Simulation summary

[mBEEF] Al₂₇Cu₂Ni₁₆ (Cm), middle dopant pair (remark: doubtful: it includes the strain energy of another functional's geometry): pairwise interaction energy ΔE_int (positive = repulsive) = -0.003 eV
[r²SCAN0] Mg2Zn5CdSe8 (P-42m), middle pair (remark: doubtful: it includes the strain energy of another functional's geometry): pairwise interaction energy ΔE_int (positive = repulsive) = -0.043 eV
[r2SCAN meta-GGA] Mn₄InCo₇Si₄ (Immm), near configuration (remark: doubtful): pairwise interaction energy ΔE_int (positive = repulsive) = -0.779 eV
[r²SCAN0] VIn7Se8 (Cm), far pair (remark: doubtful: it includes the strain energy of another functional's geometry): pairwise interaction energy ΔE_int (positive = repulsive) = -0.046 eV
[r2SCAN meta-GGA] Ni8PtSi3 (P-1), middle pair (remark: doubtful: the cells may differ in a second way, such as a distortion that only some of them made, so their differences needn't come from the stated change): pairwise interaction energy ΔE_int (positive = repulsive) = -0.387 eV
[GGA-PBEsol] In₇GeN₆As₂ (P1), near configuration (remark: doubtful): pairwise interaction energy ΔE_int (positive = repulsive) = -0.152 eV
[r²SCAN+rVV10] In₈MgSe₇ (Cm), middle dopant pair (remark: doubtful): pairwise interaction energy ΔE_int (positive = repulsive) = -0.497 eV
[PBEsol+D3] BGe5N8 (Cc), middle pair (remark: doubtful: it includes the strain energy of another functional's geometry): pairwise interaction energy ΔE_int (positive = repulsive) = -0.697 eV
[DFT-LDA] Ta₄SbS₇ (C2/m), near configuration (remark: doubtful: it includes the strain energy of another functional's geometry): pairwise interaction energy ΔE_int (positive = repulsive) = 0.099 eV
[HSE06 hybrid DFT] Ga₁₃Si₂Al₅B₅As₂₅ (P1), near configuration (remark: doubtful: it includes the strain energy of another functional's geometry): pairwise interaction energy ΔE_int (positive = repulsive) = 0.258 eV
[GGA-PBEsol] Hf₂Zr₅MoC₄N₄ (Fmm2), near configuration (remark: doubtful: the reference from which the result counts may be unsound): pairwise interaction energy ΔE_int (positive = repulsive) = 0.534 eV
[HSE06 hybrid DFT] Hf₅CdSi₄ (Imma), long dopant–dopant distance (remark: doubtful: it includes the strain energy of another functional's geometry): pairwise interaction energy ΔE_int (positive = repulsive) = 0.553 eV
[HSE06 hybrid DFT] Nb₈ReN₉ (Cm), near configuration (remark: doubtful: it includes the strain energy of another functional's geometry): pairwise interaction energy ΔE_int (positive = repulsive) = 1.014 eV
[GGA-PBEsol] Ba₂Ga₄PSe₇ (C222), near configuration (remark: doubtful): pairwise interaction energy ΔE_int (positive = repulsive) = -0.052 eV
[r²SCAN+rVV10] Mn₃Al₉Ga (Cc), long dopant–dopant distance (remark: doubtful: it includes the strain energy of another functional's geometry): pairwise interaction energy ΔE_int (positive = repulsive) = 0.008 eV
[DFT-LDA] AlSi₆CGe₆ (P1), long dopant–dopant distance (remark: doubtful: it includes the strain energy of another functional's geometry): pairwise interaction energy ΔE_int (positive = repulsive) = -0.091 eV